DFT results

1. CHfNNb [R3m], +4.5% (0001) biaxial strain: PBE DOS within ~0.2 eV of EF 0.365 states/eV per atom, ⟨vF⟩ 6.438 10⁵ m/s
2. TiNbC2 [P4/mmm]: MACE-MPA-0 (machine-learned potential) lowest Γ-point phonon frequency excluding acoustic modes (imaginary reported as negative) 212.1 cm-1
3. AlGaInP3 [P3m1], using the InGaAlAs3 cell parameters: HSE06 calculated smallest direct gap 1.335 eV
4. sulvanite-type Cu3TaTe4: PBEsol Hill-averaged Poisson ratio 0.232, vL (polycrystal) 3.064 km s⁻¹, aggregate shear-wave velocity VS 1.809 km s⁻¹, elastic Debye temperature θD 203.6 K
5. body-centered cubic Mo: PBEsol DOS(EF) 0.607 states/eV per atom, ⟨vF⟩ 7.992 10⁵ m/s
6. Ba2Mn2OSb2 [P63/mmc]: HSEsol (remark: not the ground state) max. atomic spin moment ms 3.844 μB
7. SnSi11 [P-4m2]: PBEsol single-crystal elastic constant C33 143.7 GPa, single-crystal elastic constant C44 66.21 GPa, Hill-averaged Poisson ratio 0.236, empirically estimated Vickers hardness 8.452 GPa, vL (polycrystal) 7.603 km s⁻¹, aggregate shear-wave velocity VS 4.466 km s⁻¹
8. Bi2PbTe4, sheet: WC ionisation energy 5.4 eV